DFT results

When Cl–Si bond cleavage in adsorbed SiCl on Ru(0001), leaving Cl* and Si* is calculated with harmonic transition-state theory on r2SCAN+rVV10//rev-vdW-DF2 (remark: the same calculation in rev-vdW-DF2 missed its lab check on barriers), the 200 °C forward rate constant, log10(k/s⁻¹) is 7.3, the 300 °C forward rate constant, log10(k/s⁻¹) is 8.2, the 400 °C forward rate constant, log10(k/s⁻¹) is 8.9 and the log10 k_b (s⁻¹ per site, unit coverages) at 300 °C is 5.1.
We ran harmonic transition-state theory on r2SCAN+rVV10//rev-vdW-DF2 on the reaction Mo(EtCp)* + O* → Mo* + cyclo[C(CH2CH3)(O)CHCHCHCH]* on Mo(110) (remark: the same calculation in rev-vdW-DF2 missed its lab check on barriers; a lower path, on which other bonds change too, may exist) and found that its log10 k_fwd (s⁻¹ per site, unit coverages) at 200 °C is -17.4, its log10 k_fwd (s⁻¹ per site, unit coverages) at 300 °C is -12.0, its log10 k_fwd (s⁻¹ per site, unit coverages) at 400 °C is -8.2 and its log10 k_b (s⁻¹ per site, unit coverages) at 300 °C is 3.4.